## indium gallium oxide (amorphous, 1 In per 2 Ga), 108 O atoms, defect-free, melt-quenched sample 5
LAK on r2SCAN geometries results
remark: such values missed their lab check; a learned potential made the glass
mean size of the quadrupole coupling C_Q of ¹⁷O (over all): 4.13 MHz
mean size of the quadrupole coupling C_Q of ¹⁷O (over the 82 bonded to 3 metals): 4.60 MHz
mean size of the quadrupole coupling C_Q of ¹⁷O (over the 25 bonded to 4 metals): 2.53 MHz

## amorphous In-Ga-Zn oxide (In:Ga:Zn = 4:1:1), defect-free
r²SCAN results
remark: such values missed their lab check; a learned potential made the glass
mean size of the quadrupole coupling C_Q of ¹⁷O (mean over 7 quenched samples): 3.27 MHz
mean size of the quadrupole coupling C_Q of ¹⁷O (lowest of 7 quenched samples): 2.98 MHz
mean size of the quadrupole coupling C_Q of ¹⁷O (highest of 7 quenched samples): 3.58 MHz
scatter (1σ) of the mean size of the quadrupole coupling C_Q of ¹⁷O (over 7 quenched samples): 0.19 MHz
mean size of the quadrupole coupling C_Q of ⁶⁷Zn (mean over 7 quenched samples): 22.2 MHz
mean size of the quadrupole coupling C_Q of ⁶⁷Zn (lowest of 7 quenched samples): 17.1 MHz

## indium zinc oxide (amorphous, 1 In per 5 Zn), 78 O atoms, defect-free, melt-quenched sample 6
LAK on r2SCAN geometries results
remark: such values missed their lab check; a learned potential made the glass
mean size of the quadrupole coupling C_Q of ¹⁷O (over all): 2.42 MHz
mean size of the quadrupole coupling C_Q of ¹⁷O (over the 8 bonded to 3 metals): 3.28 MHz
mean size of the quadrupole coupling C_Q of ¹⁷O (over the 69 bonded to 4 metals): 2.34 MHz

## amorphous In-Ga oxide (In:Ga = 1:1), 108 O atoms, defect-free, quenched sample 8
r2SCAN with semicore states results
remark: such values missed their lab check; a learned potential made the glass
mean size of the quadrupole coupling C_Q of ¹⁷O (over all): 4.11 MHz
mean size of the quadrupole coupling C_Q of ¹⁷O (over the 70 bonded to 3 metals): 4.81 MHz
mean size of the quadrupole coupling C_Q of ¹⁷O (over the 37 bonded to 4 metals): 2.73 MHz